Simulation summary

tungsten(IV) selenide, W PKA, 2H phase, PKA bonded to 6 Se atoms, 150-atom cell at 0 K, r2SCAN+rVV10 lattice constants, PKA launched ~3° off [0001] and 48° from the vector to a bonded neighbour, aimed 0.2 Å wide of the Se atom 4.9 Å in front
functional: r2SCAN molecular dynamics
remark: not checked against measurements; run without spin, though a magnetic state lies lower
excess energy of the relaxed damaged cell over the undamaged cell following a recoil of 17.2 eV: 8.15 eV

boron nitride, N PKA, hexagonal BN structure, atom with 3 B neighbours, 192 atoms at 0 K, lattice from r2SCAN+rVV10, recoil direction [0.76 -1 0.24 -0.22] (24° from a bond), passing 0.6 Å from the B atom 1.3 Å along the path, one run with a 32.6 eV recoil
functional: HSE06 on r2SCAN geometries
remark: not checked against measurements
stored defect energy after relaxation: 9.42 eV

aluminum(III) oxide, Al PKA, corundum phase, site bonded to 6 oxygen atoms, 190-atom box at 0 K, one simulation with 39.1 eV transferred to the atom, knock-on in the [0.22 -0.47 0.25 1] direction, 41° from head-on with a bonded neighbor, initial line of flight missing the aluminum atom 2.6 Å ahead by 0.7 Å
functional: HSE06 on r2SCAN geometries
remark: not checked against measurements
stored defect energy after relaxation: 3.57 eV

tungsten(IV) sulfide, S PKA, 2H polytype, coordinated by 3 W, 150-atom supercell, T = 0 K, r2SCAN+rVV10 lattice parameters, recoil direction about 3° from [000-1] and 128° from the direction to a bonded neighbor, impact parameter 0.2 Å with the W atom 4.7 Å ahead, single trajectory at a recoil energy of 9.09 eV
functional: HSE06 on r2SCAN geometries
remark: not checked against measurements
stored defect energy after relaxation: 6.57 eV